{"compound": "tetragonal Pt4Ge(231) surface", "space_group": "I4/m, #87", "method": "DFT (r2SCAN)", "remark": "perhaps lowered by a distortion", "γ_surf [J/m^2]": 1.14}
{"compound": "hexagonal CuSb(0001) surface", "space_group": "P63/mmc, #194", "method": "DFT (r2SCAN)", "γ_surf [J/m^2]": 0.54}
{"compound": "Pt2Sc2O7", "space_group": "Imma", "system": "(310) surface", "method": "DFT (r2SCAN)", "remark": "perhaps lowered by a distortion", "γ_surf [J/m^2]": 1.74}
{"compound": "monoclinic Zn3Re4Si5O6N10(10-1) surface", "space_group": "Pm, #6", "method": "DFT-PBEsol", "remark": "may be polar", "γ_surf [J/m^2]": 2.00}
{"compound": "orthorhombic ScNi4Si(010) surface", "space_group": "Cmmm, #65", "system": "nonmagnetic calculation", "method": "DFT-PBEsol", "γ_surf [J/m^2]": 2.23}
{"compound": "cubic AcO(211) surface", "space_group": "F-43m, #216", "method": "r2SCAN+rVV10", "remark": "may be polar", "γ_surf [J/m^2]": 0.45}
{"compound": "monoclinic Ti5Ga2(31-1) surface", "space_group": "P21/m, #11", "method": "DFT-PBEsol", "γ_surf [J/m^2]": 2.09}
{"compound": "half-Heusler yttrium platinum antimonide(110) surface", "method": "DFT (r2SCAN)", "γ_surf [J/m^2]": 1.24}